Calculated properties

GGA-PBE gives LaCuPb (P6₃/mmc) an average volume per atom of 26.1 Å3/atom. rev-vdW-DF2 predicts that GeSb2SeTe3 (R3m) (+0.8% biaxial strain in the (0001) plane) has an average volume per atom of 29.1 Å3/atom. GGA-PBEsol gives CdSiP₂ (I4̄2d) (in the unit cell of CdSiAs₂) a direction-averaged hole mass mh (harmonic mean) of 0.200 m₀. In experiments on unstrained CdSiP2 (chalcopyrite, I-42d), the hole mass is 0.7 m_e. GGA-PBE gives γ-MoC (P-6m2) (at 6 GPa) an average volume per atom of 10.2 Å3/atom. r²SCAN gives HgIn5 (P-6m2) a density ρ of 8.177 g/cm^3, an average distance from each atom to its closest neighbor of 3.317 Å, a length of lattice vector a of 3.325 Å, a c lattice constant of 16.43 Å and a mean bond length between the In site and its 12 nearest neighbours of 3.338 Å. PBE+U predicts that GdGaSb2 (P6/mmm) has a calculated band gap on the k-point mesh, which may exceed the true gap (0 if below 0.1 eV) of 0.00 eV. PBE+U gives Ni₃TlO₄ (I4/m) a calculated band gap on the k-point mesh, which may exceed the true gap (0 if below 0.1 eV) of 0.58 eV. GGA-PBE predicts that InGaO₃ (Cm) (sheared by +2.25% between the [010] and [100] axes) has an elastic strain energy of 0.598 meV per atom and a shear component of the stress tensor of 0.699 GPa. optB88-vdW predicts that LaAgTa₂O₇ (I4̄m2) (under uniaxial strain of -3% in the [110] direction, other dimensions fixed) has a calculated min. direct gap of 1.227 eV. r²SCAN gives RuIrSi4 (P4/mmm) an average volume per atom of 15.1 Å3/atom. RPBE predicts that smithsonite (ZnCO₃) (R3̄c) has a calculated energy band gap of 3.72 eV. GGA-PBE gives a two-dimensional (2D) nanosheet of VOBr (uniaxial strain of +1% parallel to the shortest primitive vector) a workfunction of 5.03 eV. PET-OMat-S (machine-learned potential) gives HfSiO₄ (Cmmm) (under uniaxial strain of +1.5% in the [001] direction, other dimensions fixed) an elastic strain energy of 3.420 meV per atom and an applied uniaxial stress (σ > 0 for tension) of 6.919 GPa. optB88-vdW predicts that ZrTaTi2Si4 (Cmmm) (-0.75% biaxial strain in the (001) plane) has a density of states N(E) averaged over approximately EF ± 0.2 eV of 0.561 states/eV per atom. r²SCAN gives LiNO₃ (R3m) a density ρ of 2.089 g/cm^3, an average distance from each atom to its closest neighbor of 1.406 Å, a length of lattice vector a of 4.944 Å, a c lattice constant of 7.767 Å and a mean bond length between the Li site and its 9 nearest neighbours of 2.558 Å. Experimentally, LiNO3 (R-3c) has a density of 2310 kg/m³. GGA-PBEsol predicts that IrCu₃ (Cmmm) has a formation energy from the elements of 0.09 eV/atom. GGA-PBE predicts that ScNbZr₂Cl₆ (Amm2) (under an applied pressure of 1.5 GPa) has a density of states N(E) averaged over approximately EF ± 0.2 eV of 0.444 states/eV per atom. GGA-PBEsol predicts that Ti₅AlSiC₃ (R3m) has a density ρ of 4.389 g/cm^3, an average distance from each atom to its closest neighbor of 2.225 Å, a length of lattice vector a of 3.041 Å, a c lattice constant of 46.82 Å and an average distance from the Ti site to its first coordination shell of 2.111 Å. GGA-PBE gives Li2BiSbO6 (R3) (on the lattice of Li2BiAsO6) (remark: doubtful) a direction-averaged hole mass mh (harmonic mean) of 2.671 m₀. GGA-PBE gives YGaAl₆N₈ (C2/m) a conduction-band effective mass of 0.51 m₀. GGA-PBE gives CdZnO₂ (P4̄m2) a length of lattice vector a of 3.417 Å, a c lattice constant of 4.960 Å, a density ρ of 6.013 g/cm^3, an average distance from each atom to its closest neighbor of 2.066 Å, a d_min(Cd–first shell) of 2.217 Å and a d_max from Cd to its first coordination shell of 2.217 Å. r²SCAN gives Y3GeN3O2 (Fmm2) a formation energy from the elements of -2.13 eV/atom. PET-OMat-S (machine-learned potential) predicts that NbRu₃Al₂ (P3̄m1) has a formation energy from the elements of -0.63 eV/atom. r²SCAN predicts that WO3 (P1) (-2.25% biaxial strain in the (001) plane) (remark: doubtful) has a direction-averaged hole mass mh (harmonic mean) of 2.961 m₀. r²SCAN predicts that In₂PSb (P4̄m2) has an average volume per atom of 30.2 Å3/atom. PBE+U predicts that CaNi2P2O8 (P-3) has a net magnetization of 0.00 μB/atom. PBE+D3(BJ) gives In₂GaAlS₆ (R3) a direction-averaged hole mass mh (harmonic mean) of 0.678 m₀. GGA-PBEsol gives TiSi (Fm3̄m) a density of states N(E) averaged over approximately EF ± 0.2 eV of 0.301 states/eV per atom, a mean carrier speed at the Fermi energy of 3.503 10⁵ m/s and a structural energy difference relative to the Cmmm form of 132.8 meV per atom. PBE+U predicts that SrMn₄AlO₇ (Cmc2₁) has an average volume per atom of 13.4 Å3/atom. GGA-PBEsol gives LiCaHSiO₄ (P2₁) a length of lattice vector a of 5.303 Å, a b-axis length of 6.598 Å, a c lattice constant of 5.335 Å, a density ρ of 2.724 g/cm^3, an average distance from each atom to its closest neighbor of 1.584 Å and a ∠(a, c) of the conventional cell of 113.8 deg. r²SCAN predicts that Mg₄Ag₃Au (Im3̄m) (ε_biax = -2.25% in the (001) plane, all other strains zero) has an average distance from each atom to its closest neighbor of 2.808 Å, a d_min(Mg–first shell) of 2.808 Å and a d_max from Mg to its first coordination shell of 2.808 Å. PET-MAD-S 1.6 (machine-learned potential) gives Si₇C (P3m1) (under uniaxial strain of +1.6% in the [112̄0] direction, other dimensions fixed) an elastic strain energy of 2.388 meV per atom and an applied uniaxial stress (σ > 0 for tension) of 2.682 GPa.